bimolecular oxidative-addition reaction between MoI4(g) and N2H4(g) producing Mo(NH2)2I4(g) / PW6B95-D3(BJ) on a saddle from the learned potential OrbMol-v2 (remark: not checked against measurements; DFT didn't confirm this saddle) / zero-point-exclusive TS energy relative to the reactants at infinite separation (S = 0 path, elementary step 2 of 2) 64.4 kJ mol⁻¹
amorphous 4:1:1 indium-gallium-zinc oxide, In atom (bonded to 6 O; 3.90 Å from the defect) at an O vacancy (charge +2; the missing O was bonded to 2 In, 1 Ga and 1 Zn; nearest metals Zn at 2.2 Å, Ga at 2.3 Å, In at 2.5 Å, In at 2.5 Å and Ga at 3.2 Å) / r2SCAN meta-GGA (remark: such values missed their lab check, which had only other elements; a learned potential made the glass; includes a lasting rearrangement of the glass) / indium-115 quadrupolar coupling C_Q -187 MHz / η (EFG) 0.62
LaCl3(10-10), reaction La(NH2)2* + Cl* → La vacancy + LaCl(NH2)2(g) at a top La atom (originally bonded to 8 Cl), 1.96 nm² cell / HSE06-D3(BJ)//r²SCAN+rVV10 (remark: not checked against measurements) / desorption energy (E_des) of the etch product 5.36 eV
a-InGaZnO4 (cooling rate 3 K/ps), O atom (bonded to 1 In and 3 Zn; 3.62 Å from the defect) at an O vacancy holding two H (charge 0; as two H on metals; the missing O was bonded to 2 In and 2 Zn; nearest metals In at 2.0 Å, Zn at 2.0 Å, Zn at 2.2 Å, In at 2.7 Å and Ga at 3.3 Å) / r2SCAN meta-GGA (remark: not checked against measurements; a learned potential made the glass; with the core hole its sign may differ) / initial-state ΔBE(O 1s) vs. the O mean in the defect-free film -0.15 eV / O 1s binding energy shift in the initial-state approximation, relative to the same atom without the defect -0.08 eV
MgO, vacancy-mediated lithium diffusion on the magnesium sublattice, path: the lowest for long-range travel, charge -3 / r2SCAN meta-GGA (remark: the pair may not be bound; a rival form or path lies close; not checked against measurements) / minimum eigenvalue of ΔP_ij = P_ij(saddle) − ⟨P_ij(ground state)⟩, averaged over orientations, P being the elastic dipole tensor (positive for expansion) -0.4 eV / intermediate principal value of the saddle-point elastic dipole tensor relative to the orientation-averaged ground state (positive = expansive) 4.5 eV / ΔP_max, largest principal elastic dipole of the transition state after subtracting the orientation-averaged ground-state dipole (positive for dilatation of the crystal) 13.6 eV
bare α-SiO2 (quartz) (0001), siloxane-closed, one impact of a neutral 25 eV Kr atom, incident along the normal, aimed at a point 0.1 Å from the highest Si atom, on a line that passes 1.57 Å from O at the top and 1.51 Å from O 0.1 Å below the top, slab at 0 K / r²SCAN molecular dynamics (remark: not checked against measurements; one trajectory, not a mean) / no. of slab bonds still broken at the end 0.00
O vacancy near the interface of Hf0.5Zr0.5O2/SiO2 on Si(001), first SiO2/Hf0.5Zr0.5O2 interface (no. 2), 0.9 Å into the amorphous SiO2, site bonded to 1 Si + 1 Zr / r2SCAN meta-GGA (remark: one site in one model; one charge is only metastable; includes a wider rearrangement of the stack; the same calculation in HSE06 missed its lab check) / ε(+2/+1) − E_VBM, Si 2.90 eV / ε(+2/0) − E_VBM, Si 1.34 eV
AlN, lithium–sulfur defect pair (Li_Al–S_N), charge state +1, S = 1, approximately Cs symmetry / PBEsol on HSE06 geometries / net spin magnetization summed over all Al sites 0.06 electrons / net spin magnetization summed over all Li sites 0.05 electrons / net spin magnetization summed over all N sites 1.72 electrons / net spin magnetization summed over all S sites 0.16 electrons
clean rutile SnO2(110), ordered monolayer of the phosphonic acid C12H27O3P (R-PO(OH)2 → RPO3H* + H*, R = dodecyl, H* on a surface anion) / rev-vdW-DF2 (remark: not checked against measurements; sensitive to the slab's thickness; a small difference, which magnifies errors; at one density or more, a proton has passed between the heads, so the equation gives their average form; at one density or more, protons moved, so the layer isn't quite the equation's product) / reaction energy per additional molecule as coverage goes from 2.33 to 3.11 nm⁻² (negative if favourable) -3.0 eV
SiCl3 adsorbed on Ni-terminated δ-Ni2Si(100) (axes b < a < c) precovered with 2.9 PF3 per nm², 1.05 nm² cell / optB88-vdW//rev-vdW-DF2 (remark: the same calculation in rev-vdW-DF2 missed its lab check on clean surfaces) / formation energy taking HCl(g), SiH4(g) and H2(g) as reference states -4.02 eV / E_ads − E_ads(clean surface), positive if weaker 0.02 eV
HfZrO4 (Pc), nitrogen–yttrium defect pair (N_O–Y_Zr), polar orthorhombic phase, Hf and Zr in alternate (001) planes, charge +3, spin 1/2, on the O site with 1 Hf and 2 Zr at a mean 2.11 Å, about C1 symmetry, nucleus: O with 2 Hf at 2.13 to 2.23 Å and 2 Zr at 2.15 to 2.36 Å, 2.54 Å from the atom with the most spin / PBEsol on HSE06 geometries / isotropic hyperfine interaction with the oxygen-17 nucleus -4.21 MHz / anisotropic part b of the ¹⁷O hyperfine interaction (A∥ = a_iso + 2b) -3.25 MHz / ¹⁷O nuclear quadrupole coupling e²Qq/h -1.15 MHz / spin density integrated over the atom's Voronoi cell 0.020 electrons
RuH2(PF3)4* → RuH(PF3)4* + H* on Al/Ru-terminated RuAl(110) / rev-vdW-DF2 (remark: this method missed its lab check; an earlier saddle may be higher; further bonds break past the saddle; the top lies below the separated reactants or products) / E_TS relative to the gas-phase reactant -1.22 eV